Computed values

r2SCAN+rVV10 gives one chromium atom on an unsupported, defect-free monolayer of 1H-MoTe2 (at the saddle point for penetration through the sheet) (remark: the top is a crossing of two electronic states) an energy cost of deforming the sheet of 2.24 eV.
binary-encounter-Bethe (BEB) theory on Hartree-Fock orbitals with an ωB97M-V threshold gives gaseous PtF6 (name: platinum hexafluoride) (remark: not checked against measurements; its ionization threshold is unsure; Hartree-Fock's electronic state may differ from DFT's) an electron-impact total ionization cross section (TICS) at 200 eV of 8.47 Å², an electron-impact total ionization cross section (TICS) at 500 eV of 5.85 Å² and an electron-impact total ionization cross section (TICS) at 1000 eV of 3.80 Å².
r2SCAN with spin–orbit coupling gives Nb2B3 (No. 63) (remark: not checked against measurements) an electron-phonon coupling parameter of 0.406, a transport electron-phonon coupling constant λtr along a of 0.421, a λtr (∥ b) of 0.411, a c-axis transport electron–phonon coupling constant of 0.396 and a logarithmic average phonon frequency ω_log of 35.5 meV.
PBEsol on HSE06 geometries gives B at an interstitial site in c-silicon (charge 0, spin 1/2, about Cs symmetry, nucleus: Si with 4 Si at 2.34 to 2.35 Å, 3.48 Å from the atom with the most spin, mean of 2 alike) (remark: this charge is never the stable one; the isotropic part lacks core polarization) a ²⁹Si isotropic hyperfine coupling constant of -19.6 MHz and a ²⁹Si anisotropic hyperfine parameter b (with A∥ = a + 2b) of -2.55 MHz.
HSE06 on r2SCAN geometries predicts that an O atom (bonded to 2 In and 2 Ga; 2.54 Å from the defect) at an O vacancy (charge +2; the missing O was bonded to 1 In, 1 Ga and 1 Zn; nearest metals Ga at 2.3 Å, In at 2.5 Å, Zn at 2.7 Å, Ga at 2.7 Å and Ga at 3.2 Å) in InGaZnO4 with an amorphous structure (remark: such values missed their lab check; a learned potential made the glass) has an oxygen-17 quadrupolar coupling C_Q of 4.47 MHz.
r2SCAN+rVV10 gives polar orthorhombic (Pca21) Hf0.5Zr0.5O2 with Ti on 6.25% of the cation sites (clamped to the polar phase's (111) plane at 0% biaxial strain, in its own lowest orientation, one quasi-random Hf15Zr15Ti2O64 cell) an effective coordination number of O of 3.4 and a mean bond length around O of 2.125 angstrom.
PBE0-D3(BJ)//ωB97X-D3(BJ) predicts that the gas-phase ion-pair formation e⁻ + C6H5I → C6H4I⁺ (SMILES Ic1[c]cccc1) + H⁻ + e⁻ (parent molecule: iodobenzene) (remark: not checked against measurements) has a 0 K thermochemical threshold energy of 12.44 eV.
r2SCAN with HSE06 band edges predicts that a substitutional C impurity at the O site in B-niobium pentoxide (occupying 8f with 2 Nb neighbours averaging 1.94 Å, pure elements as chemical-potential references) (remark: a lower state may be missing; an unsure finite-size correction; not checked against measurements) has a defect formation enthalpy with the Fermi energy at midgap of 0.87 eV and a preferred defect charge q with the electron chemical potential at mid-gap of 6 e.
DFT (LDA) gives wurtzite ZnO with Li on 16.7% of the cation sites and Y on 16.7% of the cation sites (stress-free, one quasi-random Zn32Li8Y8O48 cell) (remark: not checked against measurements) a k_t² of 11.9 %.
r2SCAN with semicore states predicts that an O atom (bonded to 2 In and 1 Ga at 1.84 to 2.14 Å) in In-Ga-Zn oxide (amorphous, 1:1:2 metal atomic ratio) (quenched sample no. 3, free of defects) (remark: such values missed their lab check; a learned potential made the glass) has an oxygen-17 quadrupolar coupling C_Q of 5.41 MHz.
HSE06-D3(BJ)//r2SCAN+rVV10 predicts that the reaction OH* + BuSH → SBu* + H2O (BuSH = butanethiol) on hydroxylated monoclinic ZrO2(-111), with 4.5 bridging OH per nm² (1.33 nm² cell) (remark: not checked against measurements) has a reaction energy before product desorption, relative to the separated reactants of -1.55 eV, a reaction energy between isolated reactants and isolated products of -0.51 eV and an energy of desorption of the volatile product of 1.04 eV.
DFT-r2SCAN gives the Σ21 (111) twist grain boundary in rock-salt MgO a shortest Mg–Mg interatomic distance of 2.66 angstrom, a minimum interatomic distance between Mg and O of 1.83 angstrom and a shortest O–O interatomic distance of 2.70 angstrom.